formula; space group; system; functional; remark; result
PbSiCl6; P312; -; PBE+D3(BJ); -; "cell length a 6.781 Å; c-axis length 5.946 Å; ρ 3.142 g/cc; mean nearest-neighbour (NN) spacing 2.317 Å; average distance from Si to its 6 nearest neighbors 2.236 Å"
Al2GaB3N3P3; P31m; -; MS2; doubtful: it includes the strain energy of another functional's geometry; ΔH_f -0.71 eV/atom
PdNiSi2; Pmn21; (100) surface, 11.9 Å film; DFT (PBEsol); -; surface energy γ 1.79 J m⁻²
WMoTe2S2; -; sheet; DFT-LDA; -; CBM depth below vacuum 3.99 eV
MnHgTe2(11-20) surface; R3m; 6.8 Å thick film; DFT (PBE); not the ground state; largest atomic spin magnetic moment 4.197 μ_B
half-Heusler ZrPtSn(110) surface; -; 9.1 Å thick film; r2SCAN meta-GGA; -; "mean nearest-neighbour (NN) spacing 2.677 Å; geometric slab thickness excluding atomic radii 7.172 Å; shortest interatomic contact 2.589 Å"
TaWSi4(100) surface; C2/m; 16.0 Å thick film; r2SCAN meta-GGA; doubtful: it includes the strain energy of another functional's geometry; surface energy γ 2.28 J m⁻²
TiNbSiGe; Cm; (010) surface, 5.4 Å film; DFT (PBE); -; N(E) within ~0.2 eV of E_F 0.582 states/eV per atom
Al3Co; Pm-3m; -; DFT-LDA; -; "cell length a 3.729 Å; ρ 4.479 g/cc; mean nearest-neighbour (NN) spacing 2.637 Å; shortest interatomic contact 2.637 Å"
Rb2PdAgF6; I4/mmm; (100) surface, 6.1 Å film; r2SCAN meta-GGA; -; N(E) within ~0.2 eV of E_F 0.389 states/eV per atom
InGaAlAs3; Pmm2; -; PET-OMAD-S (machine-learned potential); -; ΔH_f -0.30 eV/atom
Pd2Si; P-62m; Ga substituting for Si (site 2 of 2), 16.7% Ga; rVV10; -; N(E) within ~0.4 eV of E_F 0.298 states/eV per atom
PbSnSe2Te; R3m; 2D sheet, 1-layer-thick film; r2SCAN+rVV10+SOC; -; N(E) within ~0.2 eV of E_F 0.427 states/eV per atom
ordered Hf0.5Zr0.5GeO4; P2; -; r2SCAN meta-GGA; doubtful; directionally averaged hole effective mass (harmonic mean) 2.769 m₀
GeSi4; R3m; neutral Si vacancy (site 5 of 8), 30-atom cell; DFT (PBEsol); -; calculated electronic gap between occupied and empty levels 0.000 eV
Ta2NbCN2; Amm2; -; DFT (PBE); -; cell volume per atom 11.8 Å^3/atom
ordered In0.5Ga0.5P0.5Sb0.5; Pm; -; PBEsol+D3(BJ); doubtful: it includes the strain energy of another functional's geometry; ΔH_f -0.10 eV/atom
ordered Sc0.5Ga0.25Al0.25N(11-20) surface; P3m1; 8.3 Å thick film; DFT (PBEsol); -; CBM depth below vacuum 2.32 eV
BiSbSe2Te; -; Cl replacing Se (next to 1 Bi and 2 Sb) in a sheet, 1/8 substitution; DFT (PBEsol); doubtful; workfunction 4.64 eV
hcp Cu; -; neutral interstitial N, cell size N_atoms = 36; r2SCAN meta-GGA; -; largest host-atom relaxation distance 0.124 Å
α-cristobalite-like CO2(100) surface; P41212; 4.1 Å thick film; HSE06@PBE; -; IP 9.47 eV
Ga2Al3P2As3; R3m; (11-20) surface, 4.0 Å film; DFT (PBEsol); -; "mean nearest-neighbour (NN) spacing 2.348 Å; geometric slab thickness excluding atomic radii 2.594 Å; shortest interatomic contact 2.282 Å"
LuBiV2O8; I-4; -; DFT (PBE); -; "ρ 6.918 g/cc; mean nearest-neighbour (NN) spacing 1.847 Å; cell length a 5.082 Å; c-axis length 11.41 Å; average distance from Lu to its 8 nearest neighbors 2.352 Å; average distance from Bi to its 8 nearest neighbors 2.452 Å"
CdI2-type HfSe2; -; 2D sheet, 2-layer slab; optB88-vdW; -; IP 5.85 eV
PtPdSi2(010) surface; Pmn21; 16.6 Å thick film; vdW-DF; -; N(E) within ~0.2 eV of E_F 0.408 states/eV per atom
CuCrS2; R3m; (11-20) surface, 6.9 Å film; HSEsol; -; CBM depth below vacuum 4.95 eV
SnSi2Ge3; P3m1; neutral Ge-on-Si antisite defect (site 1 of 2), cell size N_atoms = 24; DFT (PBEsol); -; "average nearest-neighbor outward relaxation at the defect site 0.039 Å; largest host-atom relaxation distance 0.048 Å"
Ta2O5(010) surface; Cmmm; 6.6 Å thick film; LAK; doubtful: it includes the strain energy of another functional's geometry; surface energy γ 0.78 J m⁻²
epsilon-Ti2N; P42/mnm; (001) surface, 7.5 Å film; PET-OMAD-S (machine-learned potential); -; surface energy γ 2.73 J m⁻²
HfTaSi; Ima2; (010) surface, 9.5 Å film; DFT (PBEsol); -; N(E) within ~0.2 eV of E_F 0.862 states/eV per atom
ordered Sn0.125Si0.375Ge0.5; P-43m; -; DFT (PBEsol); -; cell length a 5.689 Å
NiAl; -; (110) thin film, approximately 12 Å thick; DFT (PBEsol); -; workfunction 4.85 eV